[r2SCAN+rVV10] OH-terminated amorphous SiO₂ (4.1 OH nm⁻²), band of the Si-O stretch of O bonded to Hf and Si (mixed with the Si-O stretch of OH bonded to Si; the higher in wavenumber of 2 such; one mode per cell) at the reacting site after the step O-H* + O-Hf(C5H5)(NMe2)2* → (O)2Hf(C5H5)(NMe2)* + HNMe2 (earlier: HfCp(NMe2)3 binds at O-H and loses NMe2 as HNMe2), 1.5 nm² cell (remark: one small patch, and a learned potential made the glass; the product may have lower forms): mean bond length ⟨r⟩ of the stretching bonds = 1.616 Å, k_∥ (Cartesian, interatomic, along the bond) = 25.5 eV/Å², portion of the band attributable to the stated motion = 54 %
[ωB97M-V//ωB97X-D3(BJ)] product complex of the gas-phase ligand exchange SiH2(CH2CH3)(N(CH3)2) + Zn(C2H5)2 → SiH(CH2CH3)2(N(CH3)2) + ZnH(C2H5), singlet (remark: not checked against measurements): enthalpy relative to the separated reactants at 298 K = -75.3 kJ/mol
[RPBE] Ti replacing Co at the coincident-site interface formed by Si-terminated CoSi₂(111) and N-terminated WC-type TaN(0001), one solute atom per 0.86 nm², matched at 7:12 surface cells, rotated by 10.9°, TaN strained by -2.2% and -2.2% (remark: not checked against measurements; an idealized interface, with no sites tried inside the TaN; a lower structure may exist; the clean interface may be only metastable): segregation energy from its most stable form, off the lattice sites beside an empty Co site, in bulk CoSi2 (negative if bound) (most stable site) = -2.58 eV
[r2SCAN] near-interface V_C-H defect at SiO₂ on the polar faces of 4H-SiC, 3.8 Å into the 4H-SiC from interface 1, the Si face, (0001), of 4H-SiC against SiO2 (remark: one site in one model; the same calculation in HSE06 missed its lab check): defect level (+3/+1) above E_V of 4H-SiC = 0.22 eV, defect level (+1/0) above E_V of 4H-SiC = 1.51 eV
[r2SCAN+rVV10] bare Mo(110), band of the C-C stretch of CH bonded to two C and Mo (mixed with the bend of CH bonded to two C and two Mo; C-C stretch of CH bonded to two C and two Mo; the 2nd highest in wavenumber of 3 such; one mode per cell) at the reacting site after the step C5H5* → C5H4* + H* (earlier: Cp is adsorbed alone), 1.1 nm² cell (remark: such values missed their lab check in r2SCAN+rVV10; the product may have lower forms): harmonic vibrational frequency = 1307 cm⁻¹
[DD-RSH-CAM] rhombohedral yttrium oxyfluoride in R3̄m, no. 166, Niᵢ defect (remark: a lower state may be missing; less sure for a partly filled d or f shell; the host's gap may be too wide; this method missed its lab check): E(2+/1+) - E_VBM = 4.77 eV, E_CBM - E(2+/1+) = 3.75 eV, E(1+/1−) - E_VBM = 7.15 eV, E_CBM - E(1+/1−) = 1.38 eV
[ωB97M-V//ωB97X-D3(BJ)] gas-phase protolysis MoH(CH3O)Cp2 + CH3OH → Mo(CH3O)2Cp2 + H2 (remark: this method missed its lab check on transition metals' reaction enthalpies): reaction enthalpy ΔH_r (298 K) = 19.4 kJ/mol, reaction Gibbs energy Δ_rG at 100 °C and 1 bar = 39.9 kJ/mol, reaction Gibbs energy Δ_rG at 200 °C and 1 bar = 45.0 kJ/mol, reaction Gibbs energy Δ_rG at 300 °C and 1 bar = 49.7 kJ/mol, reaction Gibbs energy Δ_rG at 400 °C and 1 bar = 54.1 kJ/mol
[rev-vdW-DF2] SiCl4 adsorbed on Si-terminated Mo3Si(110) precovered with 5.9 I per nm², 1.35 nm² cell: Cl–Si bond length in the adsorbate = 2.04 Å
[DD-PBE0 on r2SCAN geometries] an extra Ag atom in amorphous Si2N2O, charge +1, mean over cells (remark: not checked against measurements; a learned potential made the glass; the guest binds to a flaw of the glass in some cells): migration barrier over 10 Å from the lowest-energy site = 2.45 eV
[r2SCAN + T-matrix and Boltzmann transport] ZnTe (zinc telluride) in F4̄3m, no. 216, C_Te defect, charge -2, no free-carrier scattering, 1e20 defects/cm³ (remark: this method missed its lab check on dopants that give free carriers): avg. phonon-defect scattering rate (ΔM only, f = 0.5 THz) = 0.067 ns⁻¹, avg. phonon-defect scattering rate (ΔM only, f = 1 THz) = 1.2 ns⁻¹, avg. phonon-defect scattering rate (ΔM only, f = 1.5 THz) = 8.4 ns⁻¹, avg. phonon-defect scattering rate (ΔM only, f = 2 THz) = 32 ns⁻¹
[PBEsol] adsorbed Ti monomer on ML 1T-ZrS₂ (remark: the same calculation in r2SCAN+rVV10 missed its lab check on metal adatoms): atomic adsorption energy with respect to the isolated atom (negative means binding) = -5.810 eV
[harmonic transition-state theory on rev-vdW-DF2] Al(C₂H₅)₃F + RuF₄ → Al(C₂H₅)₂F + Ru(C₂H₅)F₄ reaction with all species adsorbed on Al/Ru-terminated RuAl(110) (remark: this method missed its lab check on barriers; the barrier may be far too high, as the path may not begin at the reactant's lowest pose; the path's real top is probably higher; only an estimate, as no saddle converged; further bonds break past the saddle): 300 °C reverse rate constant per site at unit coverages, log10(k/s⁻¹) = -5.0